DFT results

Ta4MnC3 (space group P63/mmc) by r²SCAN → ΔHf -0.55 eV atom⁻¹